Computed values

Within CCSD(T)//ωB97X-D3(BJ), the gas-phase dissociation SbH2(tBu) → SbH(tBu) + H (remark: not checked against measurements) is found to have a bond dissociation energy D_0 of 2.80 eV.
Within PBE0-D3(BJ)//ωB97X-D3(BJ), the gas-phase dissociation ZnCp2 → ZnCp + Cp (remark: not checked against measurements) is found to have a bond dissociation energy D_0 of 2.44 eV.
Within ωB97M-V//ωB97X-D3(BJ), the gas-phase dissociation NC4H8 → C4H7N (SMILES C1=NCCC1) + H (parent molecule: the neutral radical of the pyrrolidino ligand) (remark: not checked against measurements) is found to have a bond dissociation energy D_0 of 1.27 eV.
Within r²SCAN-D4//ωB97X-D3(BJ), the gas-phase dissociation FeBr(CO)3 → Fe(CO)3 + Br (remark: not checked against measurements; a ground state's spin is unsure) is found to have a bond dissociation energy D_0 of 2.99 eV.
the dissociation of gaseous Ba(OH) into Ba and OH was studied in r²SCAN-D4//ωB97X-D3(BJ) (remark: not checked against measurements), where its bond dissociation energy D_0 equals 4.80 eV.
the gas-phase dissociation GaMe2I → GaMeI + CH3 was studied in PBE0-D3(BJ)//ωB97X-D3(BJ) (remark: not checked against measurements), where its bond dissociation energy D_0 equals 3.03 eV.
the gas-phase dissociation BCl(OtBu) → BCl + OtBu was studied in PBE0-D3(BJ)//ωB97X-D3(BJ) (remark: not checked against measurements), where its bond dissociation energy D_0 equals 4.39 eV.
Within r²SCAN-D4//ωB97X-D3(BJ), the gas-phase dissociation Fe(C4H6)(CO) → Fe(CO) + 1,3-C4H6 (ligand: butadiene) (remark: not checked against measurements; a ground state's spin is unsure) is found to have a bond dissociation energy D_0 of 2.62 eV.